crystal  symmetry  case  theory  remark  result
a 4-atom In cluster on bare RuAl(110)  -  unreacted with the surface  r²SCAN+rVV10  this method missed its lab check; a larger cell may hold a lower, longer shape; the slab's magnetism may be an artefact  heaped or upright minus flat-lying energy difference 0.86 eV
the reaction HCOOH* → COOH* + H* on Rh(211) precovered with 2.8 CH2CHCH2 per nm²  -  1.07 nm² cell  harmonic transition-state theory on RPBE//rev-vdW-DF2  the layer rearranges into a higher form than its reference, and a lower one may exist  log10 of the reverse rate coefficient in s⁻¹ per surface site at 300 °C, for unit coverages of the reacting species 4.7
the aqueous cleavage of the Si-Si bond of Si(OH)3-Si(SiH3)2GeH3 (a cluster model of SiGe) by HF  -  3 further explicit waters, etchant at 1 mol/L, associative path  ωB97M-V/SMD//B3LYP-D4  this method missed its lab check  ΔG‡ component at 25 °C from the electronic energy in vacuum 5.5 kJ/mol; continuum solvation contribution to the Gibbs energy of activation at 25 °C -19.2 kJ/mol; ZPE correction to the activation free energy at 25 °C 11.1 kJ/mol; finite-temperature enthalpy correction to the Gibbs free energy barrier (without ZPVE) at 25 °C -1.9 kJ/mol; ΔG‡ − ΔH‡ at 25 °C (entropic term, −TΔS‡) 54.2 kJ/mol
HfO₂(001) (monoclinic, fluorinated, bridging F: 7.6 nm⁻²)  -  C atom (bonded to O and 2 C, and to O of the surface) of intact adsorbed hexafluoroacetylacetone (enol), adsorption density 0.95 nm⁻²  HSE06 ΔSCF on r²SCAN+rVV10 geometries  not checked against measurements; one of several forms of this termination; the surface is metastable, as it has a lower form; at best metastable, as a reacted form is lower  BE(C 1s) minus that of C bonded to O and 2 C in H(hfac) gas with non-H neighbors at 1.31, 1.36 and 1.52 Å 0.47 eV
GaN  -  arsenic–arsenic complex (As_N–As_N), charge +1, spin 1/2, about Cs symmetry, nucleus: Ga with 2 N at 1.87 Å and 2 As at 2.29 Å, 2.29 Å from the atom with the most spin  DD-PBE0 on HSE06 geometries  -  e²qQ/h for ⁶⁹Ga -40.4 MHz; N↑ − N↓ in the atom's Voronoi cell 0.060 electrons
amorphous Ga-Zn-O with Ga:Zn = 2:1  -  H atom (neighbours Ga at 1.69 Å (which has 2 O), Zn at 1.83 Å (4 O); nearest O at 2.58 and 2.77 Å) at an O vacancy holding one H (charge 0; as H on metal; the missing O was bonded to 2 Ga and 1 Zn; nearest metals Zn at 1.7 Å, Ga at 2.1 Å, Ga at 2.5 Å, Ga at 3.0 Å and Ga at 3.2 Å)  HSE06 on r²SCAN geometries  a learned potential made the glass; it may ionize in a larger cell; this form is never the stable one in HSE06  spin-up minus spin-down s-electron count in the atomic PAW sphere 0.026 electrons
amorphous InGaZnO4 (cooled at 3 K/ps)  -  defect-free  r²SCAN with semicore states  such values missed their lab check; a learned potential made the glass  per-sample mean magnitude of the ¹⁷O nuclear quadrupole coupling constant C_Q, averaged across 8 quenched samples 3.64 MHz; smallest site-averaged ¹⁷O C_Q magnitude among 8 quenched models 3.33 MHz; mean absolute ¹⁷O quadrupolar coupling constant C_Q (maximum of 8 quenched samples) 3.85 MHz; 1σ sample-to-sample spread in the mean absolute ¹⁷O quadrupolar coupling constant C_Q across 8 quenched samples 0.15 MHz; average absolute ⁶⁷Zn quadrupole coupling constant C_Q over 8 quenched models 22.4 MHz; mean size of the quadrupole coupling C_Q of ⁶⁷Zn, lowest of 8 quenched samples 21.3 MHz
TiAl₃  #139  phosphorus interstitial (Pᵢ), 1 bar P2 atmosphere, in the absence of compound formation  r²SCAN+rVV10 on rescaled r²SCAN geometries  not checked against measurements  log10 of the phosphorus solubility (atoms per host atom) at 100 °C -9.3; log10 of the phosphorus solubility (atoms per host atom) at 400 °C -7.4; log10 of the phosphorus solubility (atoms per host atom) at 800 °C -6.4
rearranged fluorinated wurtzite ZnO(101̄0) with surface F, after 0.7 O/nm² are each replaced by 2 F  -  simulation cell with a 1.34 nm² cross-section parallel to the surface  r²SCAN+rVV10  -  number of broken back bonds per cell 0
NbC  #225  substitutional silver impurity at the carbon site (Ag_C)  RPBE on r²SCAN geometries  not checked against measurements; the ideal crystal is unstable in this method  heat of solution of silver (references: bulk Ag, diamond-phase carbon) 4.72 eV
complex of Zr(N(CH₃)₂)3(CH₃O) with HN(CH₃)₂ formed in the gas-phase protolysis of Zr(N(CH₃)₂)4 by CH₃OH  -  multiplicity = 1  PBE0-D3(BJ)//ωB97X-D3(BJ)  not checked against measurements  relative enthalpy ΔH at 298 K (isolated reactants taken as zero) -126.2 kJ/mol
Ru  #194  Ta_Ru-O_i pair, supercell of 96 sites, pair distance 2.76 Å, 3 shared host neighbours, O with 4 neighbouring Ru  r²SCAN  not checked against measurements; may not be converged with the k-mesh  pair binding energy (positive when binding is favorable) -0.034 eV
uncovered (0001) face of cobalt  -  C atom (bonded to H, 2 C and Mo; C-C 1.40 to 1.42 Å, C-Mo 2.35 Å; one of 6 alike) of intact adsorbed Mo(C6H6)2, adsorption density 1.19 nm⁻²  PBEsol ΔSCF on r²SCAN+rVV10 geometries  its lab check passed, but had no case like this; partly dissociated, with a bond stretched by over 18%  EB(C 1s) (EF = 0, calibrated to one experimental line) 284.72 eV
Mo2C  Pbcn  Nb migration by the interstitial mechanism, axes a < c < b  RPBE on r²SCAN geometries  not checked against measurements  Em along [201̄] 1.43 eV; migration barrier in all three dimensions 1.48 eV; solution energy at the highest saddle point, relative to bulk Nb 6.45 eV; relative energy of the true interstitial configuration, referenced to the most stable configuration with the atom on a host site 0.62 eV; migration barrier for purely interstitial diffusion, without occupying a host lattice site 0.86 eV
amorphous InGaZnO_x (In/Ga/Zn molar ratio 1/4/1)  -  O atom (bonded to 1 In and 2 Ga; 3.53 Å from the defect) at an O vacancy (charge +2; the missing O was bonded to 1 In and 2 Ga; nearest metals Ga at 2.1 Å, In at 2.1 Å, Ga at 2.6 Å, Ga at 3.0 Å and In at 3.5 Å)  r²SCAN  such values missed their lab check; a learned potential made the glass  nuclear quadrupole coupling constant C_Q of ¹⁷O 5.33 MHz; EFG tensor asymmetry 0.64
hydroxylated α-cristobalite SiO₂(101) (single silanols, 4.9 OH/nm²)  -  band of the Si-O stretch of OH bonded to Si (one mode per cell) at the reacting site after the step Hf-O-H* + Hf(NMe2)4 → Hf-O-Hf(NMe2)3* + HNMe2 (earlier: HfCl4 binds at O-H and loses Cl as HCl, then H2O replaces the grafted group's Cl with OH, releasing HCl (three times)), cell covering 1.6 square nanometres  rev-vdW-DF2  not checked against measurements; the product may have lower forms  IR intensity per cell with the field normal to the surface 20 km/mol